germanium impurity at the CSL Σ7 (213̄0)[0001] symmetric tilt boundary in close-packed hexagonal ruthenium, substituting on the most open Ru site, one solute atom per 0.61 nm²
functional: r2SCAN meta-GGA
remark: this method missed its lab check
ΔE_seg (bulk Ru substitutional reference, negative = exothermic segregation): -0.69 eV